trigonal TaSn4Se10 (P-3m1), Se-site Te (Te_{Se}) (site 2 of 5), on 1 of 30 sublattice sites by r2SCAN-L (remark: doubtful) → density of states N(E) averaged over approximately EF ± 0.4 eV 0.209 states/eV per atom
tetragonal Ti2TaFe(110) surface (P4/mmm), 10.5-Å-thick slab by PET-OMat-S (machine-learned potential) → specific surface energy 1.97 J m-2
monoclinic CuMnBiSe3(010) surface (P21/m), 7.8-Å-thick slab by hybrid DFT (HSE06) (remark: not the ground state) → ionization potential (IP) 5.67 eV
Ru5PdGa6 (Immm) by HSE12s → density of states N(E) averaged over approximately EF ± 0.4 eV 0.304 states/eV per atom
monoclinic Sr2Bi2O2Se3(010) surface (C2/m), 4.1-Å-thick slab by HSE12 → E_vac − E_CBM 2.46 eV
monoclinic Ti3Co3Ni2Al2 (C2/m) by DFT (r2SCAN) → heat of formation -0.48 eV atom⁻¹
SrMgBiI (R-3m) by HSE06+D3 → theoretical E_gap 1.88 eV
SrScAgSSe2 (Cmcm), neutral Se-on-Ag antisite, 36-atom cell by DFT-PBEsol → avg. 1NN radial relaxation around the defect (+ outward, − inward) 0.134 Å, largest displacement magnitude among host-lattice atoms 1.444 Å
ZrTiGeSi3 (C2221), neutral Zr-on-Si antisite (14-fold site), 36-atom cell, from the pure elements by PET-OMAD-S (machine-learned potential) → E_f 0.73 eV
NbAu3 (P4/mmm), Ag substituting for Au (next to 8 Au and 4 Nb), 1 in 24 by DFT (r2SCAN) → unit-cell edge length a 2.909 Å, lattice parameter c 8.262 Å, mean dopant–neighbour distance over the 12 closest atoms 2.912 Å, ΔV_atom/V_atom -0.065 %
hexagonal Hf4ZnN2S (P-6m2), N-site O (O_{N}), on 1 of 8 sublattice sites by DFT (r2SCAN) → energy of substitution -0.56 eV
orthorhombic Ru3Rh2CoAl6(001) surface (Immm), 6.3-Å-thick slab by hybrid DFT (HSE06) (remark: doubtful: it includes the strain energy of another functional's geometry) → specific surface energy 2.42 J m-2
Pt2AuTe3 (P-3m1), (0001) surface, 5.1 Å film by DFT (r2SCAN) → mean nearest-neighbor separation 2.665 Å, distance between the top and bottom atomic planes of the slab 2.762 Å, separation of the closest pair of atoms 2.661 Å
orthorhombic Zn2TiO4 (Imma) by PBE0-1/3 → theoretical widest DOS gap near the Fermi level EF 4.731 eV, theoretical highest occupied to lowest unoccupied eigenvalue gap 4.731 eV; vs measured: Zn2TiO4 (cubic inverse spinel, Fd-3m): optical gap 3.56 eV (direct Tauc plot, phase assigned within multiphase powder, diffuse reflectance Tauc plot)
monoclinic Ba4SbI5(100) surface (C2/m), 10.1-Å-thick slab by optPBE-vdW → ionization potential (IP) 4.30 eV
tetragonal NbRhAl2(110) surface (P4/mmm), 6.2-Å-thick slab by DFT (r2SCAN) → mean nearest-neighbor separation 2.594 Å, distance between the top and bottom atomic planes of the slab 4.212 Å, separation of the closest pair of atoms 2.512 Å
rhombohedral TaTe2 (R3m), ultrathin sheet, N = 3 layers by HSE06+D3(BJ) → work function Φ 5.10 eV
Mg5Bi, (10-10) film, about 8 Å thick ({11-20} on the underlying hexagonal axes), with Al for the outermost Mg by hybrid DFT (HSE06) → work function Φ 3.72 eV
triclinic Pb3SSe2 (P-1), neutral vacant Pb site (Vac_{Pb}) (site 1 of 4), 24-atom host supercell, chemical potentials taken from the elemental phases by r2SCAN+SOC (remark: doubtful: it includes the strain energy of another functional's geometry) → E_f 2.20 eV
monoclinic Ga2Al2NP3(010) surface (Cm), 7.3-Å-thick slab by HISS → E_vac − E_CBM 3.65 eV
rhombohedral NaN3(10-10) surface (R-3m), 8.4-Å-thick slab by rev-vdW-DF2 (remark: doubtful: it includes the strain energy of another functional's geometry) → specific surface energy 0.52 J m-2
Hf2Pt9Zn (P4/mmm), Pd substituting for Pt (site 2 of 4), 1 in 18 by hybrid DFT (HSE06) → density of states N(E) averaged over approximately EF ± 0.4 eV 0.409 states/eV per atom
monoclinic Hf3TiS2Se6 (C2) by PET-OMAD-S+D3(BJ) (machine-learned potential) (remark: without LO-TO splitting) → highest Γ-point phonon frequency 315 1/cm
tetragonal SrPt2CuGa (I-4m2), Cu-site Pd (Pd_{Cu}), on 1 of 5 sublattice sites by r2SCAN+D3(BJ)+SOC (remark: doubtful: it includes the strain energy of another functional's geometry) → energy of substitution -0.02 eV